Compound, Case, Functional, Remark, Ca 2p core-level binding energy shift relative to substitutional Ca on the La site in charge state -1 [eV]
rhombohedral LAO, "Hf-Ca pair (Hf_Al–Ca_La), charge 0, atom: Ca with 12 O at 2.45 to 3.06 Å and 1 Al at 3.11 Å, part of the defect", HSE06 ΔSCF on r²SCAN geometries, "such values missed their lab check, which had only other elements", 0.13